Calculated properties

Within GW (G₀W₀@LDA), trigonal HfSnS₃Se (#156) (ε_[11̄00] = +2.4%, uniaxial) is found to have a theoretical direct band gap of 1.801 eV.